First-principles data

At the transition-state theory with Eckart tunneling on ωB97M-V//ωB97X-D3(BJ) level, the gas-phase ligand-exchange reaction RuOF₄ + SiH₂Cl₂ → RuH(O)F₃ + SiHCl₂F (remark: not checked against measurements) shows a log10 of the reaction probability per collision (100 °C, high-pressure limit) of -12.5, a log10 of the reaction probability per collision (200 °C, high-pressure limit) of -11.0, a log10 of the reaction probability per collision (300 °C, high-pressure limit) of -10.0 and a log10 of the reaction probability per collision (400 °C, high-pressure limit) of -9.3.

According to transition-state theory with Eckart tunneling on ωB97M-V//ωB97X-D3(BJ), the gas-phase ligand metathesis Cu(acac)2 + SiCl₄ → Cu(acac)Cl + SiCl₃OC(CH₃)(CHC(CH₃)(O)) (acac: acetylacetonate) (remark: not checked against measurements) has a log10 of the reaction probability per collision (100 °C, high-pressure limit) of -11.8, a log10 of the reaction probability per collision (200 °C, high-pressure limit) of -10.6, a log10 of the reaction probability per collision (300 °C, high-pressure limit) of -9.8 and a log10 of the reaction probability per collision (400 °C, high-pressure limit) of -9.3.

At the transition-state theory with Eckart tunneling on ωB97M-V//ωB97X-D3(BJ) level, MoO₂Cl₂ + PH₃ → MoO₂(PH₂)Cl + HCl (gas-phase protonolysis) (remark: this method missed its lab check on rates) shows a log10 of the reaction probability per collision (100 °C, high-pressure limit) of -21.4, a log10 of the reaction probability per collision (200 °C, high-pressure limit) of -17.7, a log10 of the reaction probability per collision (300 °C, high-pressure limit) of -15.3 and a log10 of the reaction probability per collision (400 °C, high-pressure limit) of -13.5.

According to transition-state theory with Eckart tunneling on ωB97M-V//ωB97X-D3(BJ), SiH(CH₃)₃ + CH₃CH₂OH → SiH(CH₃)₂(OCH₂CH₃) + CH₄ (gas-phase protonolysis) (remark: this method missed its lab check on rates) has a log10 of the reaction probability per collision (100 °C, high-pressure limit) of -29.0, a log10 of the reaction probability per collision (200 °C, high-pressure limit) of -24.1, a log10 of the reaction probability per collision (300 °C, high-pressure limit) of -20.8 and a log10 of the reaction probability per collision (400 °C, high-pressure limit) of -18.5.

At the transition-state theory with Eckart tunneling on ωB97M-V//ωB97X-D3(BJ) level, WHF₅ + H₂ → WH₂F₄ + HF (gas-phase protonolysis) (remark: this method missed its lab check on rates) shows a log10 of the reaction probability per collision (100 °C, high-pressure limit) of -19.0, a log10 of the reaction probability per collision (200 °C, high-pressure limit) of -15.8, a log10 of the reaction probability per collision (300 °C, high-pressure limit) of -13.7 and a log10 of the reaction probability per collision (400 °C, high-pressure limit) of -12.3.